{"compound": "CrNbRuSe6", "space_group": "P-1, triclinic", "method": "r2SCAN+rVV10", "remark": "the magnetic order is undecided", "magnetization M [Bohr magnetons per atom]": 0.0}
{"compound": "MgGeO2(OH)2", "space_group": "Fdd2, orthorhombic", "method": "HSE06+D3", "magnetization M [Bohr magnetons per atom]": 0.0}
{"compound": "Ce3EuErN5", "space_group": "P-3m1, trigonal", "method": "DFT (r2SCAN)", "remark": "4f moments left out; the magnetic order is undecided", "magnetization M [Bohr magnetons per atom]": 0.8}
{"compound": "LaMnAsTe", "space_group": "Pmmn", "method": "r2SCAN+rVV10", "magnetization M [Bohr magnetons per atom]": 0.0}